Computed values

| formula | case | theory | remark | result |
|---|---|---|---|---|
| rutile-phase TiO2 | P42/mnm film in (001) orientation, strained toward RhO2 by 25% of the lattice mismatch, ideal rutile axes labeled so that a ≤ b, one domain, fixed lattice vectors, T = 0 K | r²SCAN+rVV10 with PBEsol's Born charges and ε∞ | this method missed its lab check; undoped rutile TiO2 comes out much too soft | through-thickness large-signal dielectric constant κ for a ±1 MV/cm field swing 278; induced OOP polarization at a bias field of 1 MV/cm 24.51 μC cm⁻²; dielectric energy storage density under a field of 1 MV/cm perpendicular to the film 10.88 J/cm³ |
| aqueous conversion of [Fe(NH2OH)(H2O)5]²⁺ (octahedral, quintet, ligand bound by 1 O on N, protonated at amine N) to [Fe(NH2OH)(H2O)4]²⁺ (trigonal bipyramidal, quintet, ligand bound by 1 O on N, protonated at amine N) | balanced by liquid water; ligand, in any protonation state: hydroxylamine | LC-ωPBE-D3(BJ)/SMD//B3LYP-D4 with no outer waters | not checked against measurements | standard free energy change ΔG° at 25 °C 7.2 kJ/mol |
| formation of SiH3* and H* from SiH4* on the Ni/Si-terminated NiSi(111) slab at an initial coverage of 2.6 Si* per nm² | lateral cell area: 1.16 nm² | RPBE//rev-vdW-DF2 | the reactant is unbound in this method, so this means little | activation barrier relative to the adsorbed reactant 0.52 eV |
| dissociative electron capture by MoF5(OH) in the gas phase giving MoF5 + OH⁻ | - | CCSD(T)//ωB97X-D3(BJ) | not checked against measurements; some of this molecule's thresholds have a large triples correction | thermochemical reaction threshold ΔE(0 K) 1.09 eV |
| OBO(ads) on Mo(321) | - | r²SCAN+rVV10//rev-vdW-DF2 | the same calculation in rev-vdW-DF2 missed its lab check | ΔEf (vs. H2O(g), BH3(g), H2(g)) -5.06 eV |
| *H2O + *I → *HI + *OH on the mixed Al/Ir-terminated IrAl(110) surface | - | optB88-vdW//rev-vdW-DF2 | not checked against measurements | ΔrE for separately adsorbed species 1.14 eV |
| gas-phase ion-pair formation e⁻ + GaCp → Ga⁺ + Cp⁻ + e⁻ | - | PBE0-D3(BJ)//ωB97X-D3(BJ) | not checked against measurements | thermochemical reaction threshold ΔE(0 K) 7.90 eV |
| Y substituting for Mo in free-standing monolayer 2H-MoS2 | - | HSE06 hybrid DFT | the spin is unsure; such sites, shapes and spins missed their lab check | total magnetic moment (spin only) in charge state +1 2 μ_B |